Simulation summary

* tetragonal Pb2TiNbO6 in P4/mmm: SevenNet-0 (machine-learned potential) formation energy -2.14 eV per atom